First-principles data

We ran DFT (r2SCAN) on oxygen vacancy near the a-Al2O3/a-In3GaZn2O8 interface (2.4 Å into the amorphous In3GaZn2O8 from interface 2, total charge 0, reaction: the O vacancy + H2 → 2 H on its cations) (remark: one path at one site in one model; not checked against measurements) and found that its initial-state energy on the reaction path, measured from the bare neutral site and isolated H2 is 0.58 eV, its transition-state energy relative to the isolated neutral site and gas-phase H2 is 1.95 eV and its E_FS relative to neutral site + H2(g) is 1.04 eV.
We ran r²SCAN+rVV10 on non-defect In-O bond near the interface of a-InGaZnO4 covered by a-SiO2 (1.8 Å into the amorphous InGaZnO4 from interface 1, total charge 0, reaction: In-O + H2 → In-H + H-O) (remark: one path at one site in one model; not checked against measurements) and found that its initial-state energy on the reaction path, measured from the bare neutral site and isolated H2 is 0.73 eV, its transition-state energy relative to the isolated neutral site and gas-phase H2 is 0.98 eV and its E_FS relative to neutral site + H2(g) is 0.93 eV.
We ran RPBE on oxygen vacancy near the a-HfO2/a-SiO2 interface (0.8 Å into the amorphous SiO2 from interface 1, total charge 0, reaction: the O vacancy + H2 → 2 H on its cations) (remark: one path at one site in one model; the bonds that change differ from those named; may include a change elsewhere in the stack; not checked against measurements) and found that its initial-state energy on the reaction path, measured from the bare neutral site and isolated H2 is 0.31 eV, its transition-state energy relative to the isolated neutral site and gas-phase H2 is 3.04 eV and its E_FS relative to neutral site + H2(g) is 1.02 eV.
When non-defect Zn-O bond near the interface of a-InGaZn4O7 covered by a-Al2O3 (0.2 Å into the amorphous Al2O3 from interface 1, total charge 0, reaction: Zn-O + H2 → Zn-H + H-O) is calculated with HISS (remark: one path at one site in one model; not checked against measurements), the initial-state energy on the reaction path, measured from the bare neutral site and isolated H2 is 0.67 eV, the transition-state energy relative to the isolated neutral site and gas-phase H2 is 2.43 eV and the E_FS relative to neutral site + H2(g) is 2.01 eV.